First-principles data

Within DFT (PBEsol), Ga2Al4As3Bi3 (P3m1, #156) is found to have a spectral reflectance at 589 nm of 42.70 %, a refractive index at a wavelength of 589 nm of 4.275, an Im(ñ) at 589 nm of 1.420, a refractive index at a wavelength of 193 nm of 0.849 and an Im(ñ) at 193 nm of 2.253. Within HISS, PtCu3RuTa (Cc, #9) (remark: doubtful: it includes the strain energy of another functional's geometry) is found to have a total energy with respect to the R3m-ordered phase of -10.54 meV atom⁻¹. COSe (R3m, #160) was studied in r2SCAN+D3(BJ), where its directionally averaged hole effective mass (harmonic mean) equals 2.335 m0. Li2O (P42/mnm) was studied in DFT (PBEsol), where its ΔH_f equals -1.83 eV/atom. Experimentally, Li2O (Fm-3m) has a formation enthalpy of -596 kJ/mol, or -2.06 eV/atom (298 K). Within DFT-LDA, CaYPd4Si2P2 (P4mm) is found to have a mean atomic volume of 16.0 Å³ per atom. Within GAM, Al3In4NAs6 (R3m, #160) (+4.5% biaxial strain in the (0001) plane, other dimensions held) is found to have a ΔE vs. the undeformed cell of 36.20 meV atom⁻¹ and an average in-plane stress (tensile positive) of 4.566 GPa. Y4AsC2Se (P2/m, #10) was studied in r2SCAN meta-GGA, where its mean density of states in a window of roughly ±0.2 eV centred on E_F equals 0.440 states/eV per atom, its G_VRH equals 56.49 GPa, its Hill-averaged Young's modulus equals 143.1 GPa, its ν (Hill average) equals 0.267, its polycrystalline longitudinal sound velocity equals 5.688 km/s and its transverse acoustic velocity v_T in polycrystalline form equals 3.209 km/s. C28H16N2 (C2/c, #15) was studied in r2SCAN+D3(BJ)-ATM (remark: doubtful), where its directionally averaged hole effective mass (harmonic mean) equals 4.962 m0. Ni2Au7 (P-31m, #162) (-0.5% uniaxial strain along [1-100]) was studied in EAM (force field), where its mean atomic volume equals 15.8 Å³ per atom. Within HSE06+BSE, SiO2 (Cc, #9) (+0.75% biaxial strain in the (001) plane) is found to have a lowest direct exciton binding energy of 1.444 eV and a refractive index at 589 nm including excitonic effects of 1.548. When unstrained SiO2 (tridymite, Cc) is measured, the refractive index is 1.47 (at 589 nm, average over directions). When unstrained SiO2 (α-quartz, P3121) is measured, the exciton binding energy is 0.6 eV (single crystal, approximate, absorption edge minus first exciton peak). Within HSE06 hybrid DFT, ZnSnAsP (I212121) (+1.2% uniaxial strain along [100]) is found to have an a-axis length of 5.823 Å, a unit-cell edge length b of 5.758 Å, a lattice constant c of 11.52 Å, a mass density of 4.986 g/cm³, an avg. NN distance r_NN of 2.458 Å and a minimum first-shell distance around P of 2.408 Å. Within DFT-LDA, GaIn3AlN5 (Imm2) is found to have an effective mass of electrons of 0.07 m0. Within optPBE-vdW, C6H21GaN3P (Cc, #9) is found to have a ΔH_f of -0.12 eV/atom. InCuPd2 (Fm-3m, #225) was studied in r2SCAN meta-GGA, where its mean atomic volume equals 15.3 Å³ per atom. Within DFT-LDA, Cs2SeO3 (P321) is found to have a theoretical smallest direct gap of 4.164 eV. NbSeSH (R3m, #160) (-4.5% uniaxial strain along [11-20]) was studied in r2SCAN+D3(BJ), where its mean atomic volume equals 15.4 Å³ per atom. Within r2SCAN meta-GGA, B5PAs2Sb2 (Imm2, #44) is found to have a ΔH_f of 0.08 eV/atom. Within r2SCAN meta-GGA, Sn2Te (Cmcm, #63) is found to have a mean density of states in a window of roughly ±0.2 eV centred on E_F of 0.411 states/eV per atom. Within r2SCAN meta-GGA, In2Ga2N3As (R3m) is found to have a mean atomic volume of 16.1 Å³ per atom. Within DFT (PBEsol), SnAg2CaS4 (I-42m, #121) (remark: doubtful) is found to have a directionally averaged hole effective mass (harmonic mean) of 0.714 m0. Within HSE06+D3, CI2Se4 (Pna21, #33) is found to have a mean atomic volume of 31.9 Å³ per atom. HfNiSi3 (P2/m) was studied in vdW-DF-cx, where its mean density of states in a window of roughly ±0.2 eV centred on E_F equals 0.185 states/eV per atom. Nb2O5 (P-1, #2) (at 4 GPa) was studied in r2SCAN+D3(BJ), where its theoretical smallest direct gap equals 3.202 eV. Measurements on Nb2O5 (orthorhombic, Pbam) at ambient pressure find a band gap of 3.5 eV. PbTe (P63/mmc, #194) (started as NiAs type) was studied in DFT (PBEsol), where its theoretical band-gap energy equals 0.00 eV. Measurements on PbTe (phase not stated) find a band gap of 0.32 eV (290 K, direct, at L point).